Calculated properties

## amorphous HfAl2O5, reaction Hf-O + H2 → Hf-H + H-O of one molecule with one Hf-O bond, at one 2.11 Å bond picked as typical, with the attacked Hf bonded to 7 O, and the leaving O to 2 Al and 1 Hf at angles of 100° and 101° to the bond, with the molecule beside it, before it reacts
r2SCAN+rVV10 results
remark: a learned potential made the glass; other bonds change too
Bader effective charge of the Hf being attacked: 2.63 e
QTAIM charge of the leaving O atom: -1.54 e
QTAIM charge of the molecule's attacking H atom: 0.00 e
net Bader charge on the transferring H: -0.04 e

## step O3* → O2* + O* on hfac-precovered Rh(111) (1.3 hfac/nm²), 1.57 nm² cell, hfac: hexafluoroacetylacetonate
rev-vdW-DF2 results
remark: this method missed its lab check on clean surfaces' barriers; no saddle, as the path falls straight to the products; a reactant or product has no intact minimum
proposed-path E_max relative to infinitely separated product adsorbates: 2.40 eV
peak energy of the proposed reaction pathway with respect to the gaseous reactant: -2.78 eV

## antipolar orthorhombic (Pbca) ZrO2 with Sn on 6.25% of the cation sites, clamped to the polar phase's (001) plane at -2% biaxial strain, in its own lowest orientation, one quasi-random Zr30Sn2O64 cell
DFT (LDA) results
remark: not checked against measurements
pseudocubic short-axis length: 4.914 angstrom
intermediate pseudocubic lattice parameter: 5.112 angstrom
longest pseudocubic lattice constant: 5.212 angstrom

## Mo(CH2CHCHCH2)3 on the (110) surface of molybdenum precovered with 11.4 hydrogen atoms per nm², slab cell with a surface area of 1.75 nm²
optB88-vdW//rev-vdW-DF2 results
remark: the same calculation in rev-vdW-DF2 missed its lab check on clean surfaces
adsorption energy, with more negative values meaning stronger binding: -2.72 eV

## 2H-phase MoTe2 (P63/mmc) with 2.08% O-for-Te substitution (dopant concentration 5.4×10²⁰ cm⁻³), bulk layered material, ordered neutral dopants, lattice constants fixed at pristine r2SCAN+rVV10 values, SOC neglected
TASK on r2SCAN+rVV10 geometries results
remark: not checked against measurements
conduction valley energy at K relative to the CB edge, undoped host: 0.027 eV
change on doping in the energy of the conduction valley at K relative to the band edge: -0.097 eV
valence-band maximum minus the K valence-valley energy, undoped host: 0.040 eV
change on doping in the depth of the valence valley at K below the valence band edge: 0.101 eV

## Ta on W's site in free-standing monolayer WS2 (2H) under 2% biaxial compression
dielectric-dependent range-separated hybrid r2SCAN results
remark: depends on the cell's size; such values missed their lab check
(0/-) defect level above the top of the valence band: 0.92 eV
(0/-) defect level below the bottom of the conduction band: 2.21 eV
ε(0/-1) − E_vac: -5.44 eV

## wurtzite AlN, H at an interstitial site next to O on the N site, total spin moment of 0 μB in the +2 charge state and 1 μB in the +1 charge state, with a metastable structure in the +2 charge state
DFT (r2SCAN) results
remark: one charge is never the lowest (negative U); the pair isn't bound at some charges; such values missed their lab check
Franck–Condon shift d_FC in charge state +2, from the geometry of charge state +1: 3.29 eV

## Er-doped antipolar orthorhombic Pbca Hf0.5Zr0.5O2 with 6.25% Er on the cation sites and 1.56% charge-compensating O vacancies on the O sites, +2% biaxial strain relative to the polar phase's (111) plane, lowest-energy orientation for this phase, one Hf15Zr15Er2O63 SQS cell
DFT-PBEsol results
remark: not checked against measurements
pseudocubic short-axis length: 5.072 angstrom
intermediate pseudocubic lattice parameter: 5.124 angstrom
longest pseudocubic lattice constant: 5.280 angstrom

## Mo diffusion along the Σ11 (113)[1-10] symmetric tilt grain boundary in fcc Ir
DFT (r2SCAN) results
remark: this method missed its lab check
energy barrier for migration along [1-10] of the pair formed by Mo on an Ir site and an Ir vacancy: 1.33 eV
energy barrier for migration along [33-2] of the pair formed by Mo on an Ir site and an Ir vacancy: 2.67 eV

## 4H-SiC(0001) with one H adatom on each top-layer Si, reaction Si-H* + WF6 → Si-WF5* + HF (ligand exchange on a hydrogen-ended surface), A_cell = 0.98 nm²
r2SCAN+rVV10 results
remark: on the hexagonally stacked one of this polytype's two terraces
pre-reaction HOMO level of the slab relative to E_vac: -6.13 eV
energy of the slab's lowest unoccupied state relative to the vacuum level before reaction: -3.29 eV
surface-normal dipole of the simulation cell at the TS minus that of the surface before reaction (positive outwards): -0.29 e Å

## aqueous complexation reaction [TiO(OH)4]²⁻ + C3H6O3 = [TiO(C3H4O3)(OH)2]²⁻ + 2 H2O, ligand, in any protonation state: L-lactate
PBE0-D3(BJ)/SMD//B3LYP-D4 with 12 explicit outer waters results
remark: not checked against measurements, and ωB97M-V/SMD's mean absolute error on binding constants is 2.5 log units
base-10 logarithm of the equilibrium constant at 25 °C: 12.0

## HfSiO4 (I41/amd), Ti on the Hf site next to P on the Si site, charge -3, spin 1, about C1 symmetry, nucleus: Si with 4 O at 1.60 to 1.63 Å, 3.49 Å from the atom with the most spin
DD-PBE0 on HSE06 geometries results
Voronoi spin population of the atom: 0.005 electrons

## otherwise clean Si0.5Ge0.5(001)-(2×1) coherently strained to Si (−2.0% strain), reaction PH* → P* + H* (decomposition of an adsorbed fragment; the group's H moves to a surface Si atom that is two bonds from its site) bridging the two atoms of one dimer (Si and Si), in-plane supercell area 2.36 nm²
transition-state theory on r2SCAN+rVV10 results
remark: this method missed its lab check on barriers; one random arrangement of the alloy
log₁₀ of the first-order rate constant for barrier crossing at 400 °C, in s⁻¹: 7.1
log₁₀ of the first-order rate constant for barrier crossing at 600 °C, in s⁻¹: 8.4
log₁₀ of the first-order rate constant for barrier crossing at 800 °C, in s⁻¹: 9.2
log₁₀ of the first-order rate constant for barrier crossing at 1000 °C, in s⁻¹: 9.8

## 6-atom cobalt cluster adsorbed on the α-cristobalite SiO2(101) surface bearing 2.4 trimethylsiloxy and 2.4 OH groups per nm²
r2SCAN+rVV10 results
remark: this method missed its lab check; reactions weren't searched for, so a lower one may exist
relative energy of the surface-bond-cleaving geometry versus the lowest-lying intact geometry: -1.97 eV

## ZnGaInO4 (P2/m), Sn on the Ga site next to N on the O site, ordered cation arrangement, O site bonded to 2 Ga and 2 Zn at 2.03 Å on average, net magnetization 1 μB (q = +3), 0 μB (q = +2)
DFT (r2SCAN) results
remark: one charge is never the lowest (negative U); the pair isn't bound at some charges; one charge would lose its carrier to a band; from an extrapolated curve; such barriers missed their lab check, and real ones can be far lower
nonradiative electron capture barrier in the Marcus approximation, charge state +3 before capture: 0.30 eV
ΔE_b for h⁺ capture (Marcus), initial charge state +2: 0.47 eV

## BAs (F-43m), interstitial oxygen at the 90° Shockley partial with an arsenic core, Burgers vector 1/6⟨112⟩, line along ⟨110⟩, glide plane (111), core structure: glide set, with the double-period reconstruction, one defect per 13.5 Å of line
HSE06 on r2SCAN geometries results
remark: not checked against measurements
stable q (core site, E_F 46% of the way from VBM to CBM): -2 e
most stable charge state in the bulk with the Fermi level 46% of the way up the gap: 0.00 e